crystal	space group	system	theory	remark	electron effective mass [electron masses]
Cd4STe4Zn	No. 8	-	DFT-r2SCAN	-	0.10
AsBiK2Li4	No. 25	-	DFT-PBEsol	-	0.14
AlBaGaSe4	No. 125	-	optB88-vdW	-	0.31
LuGa4AlP6	P3m1	-	DFT-HSE06	-	0.86
RbCsZn2As2	P-3m1	-	DFT (LDA)	-	0.05
YCuSnS3	P21/m	-	DFT-PBEsol	doubtful	0.53
ordered Mg0.75Cd0.25As2	No. 21	-	optB88-vdW	-	0.16
MgSe5Te2Zn6	No. 160	-	DFT-PBEsol	doubtful: the gap is so narrow that the bands may be inverted	0.08
CaMgSe2	No. 12	-	DFT (LDA)	-	0.23
LiAgSc2S4	I-4	-	r2SCAN+D3(BJ)-ATM	-	0.99
CaCl6Cs2Ge	No. 225	-	DFT-r2SCAN	-	0.58
Ag3AuSe2	No. 155	-	DFT-PBEsol	-	0.34
AuO4Sb	No. 15	-	HLE16	doubtful	3.64
KNaSSe	No. 156	-	DFT-PBEsol	-	0.23
Lu3CuO6	P-1	-	DFT-r2SCAN	-	1.67
Ca2N3Ta	No. 15	-	r2SCAN+D3(BJ)-ATM	-	0.51
Pb4SSe2Te	No. 6	-	DFT-PBEsol	doubtful	0.47
BiGe2SbSe6	No. 146	-	HSE06+D3(BJ)	-	0.12
GeLi2S3SeTh	No. 6	-	TASK	-	0.76
Cl6Na2RbRh	No. 146	-	DFT-r2SCAN	doubtful	3.54
MnO3Pt	No. 148	-	vdW-DF2	-	2.29
ordered Li3Sb0.5As0.5	No. 123	1 + 1 superlattice	DFT-PBEsol	-	0.34
AlInGa2As3Sb	Amm2	-	DFT-HSE06	-	0.06
Bi2Sb2S2Te3Se	Cm	-	HSE06+D3(BJ)	-	0.18
ordered Cd0.25Zn0.75O	No. 160	-	r2SCAN+D3(BJ)-ATM	-	0.13
AuIn2LuO6	No. 2	-	SCAN+rVV10	-	0.96
AuGeP	R3m	-	DFT-HSE06	-	0.17
Ca2MgSe3	No. 164	-	DFT (LDA)	-	0.40
ordered Mg0.5Zn0.5Se	No. 156	-	DFT-PBEsol	-	0.13
BeGeLi2Se4	No. 82	-	TM	-	0.66
AlGaN4Sc2	No. 156	-	v2-sregTM	-	0.29
CsF6PRb2	No. 146	-	DFT-r2SCAN	doubtful: two programs disagree under PBEsol	1.66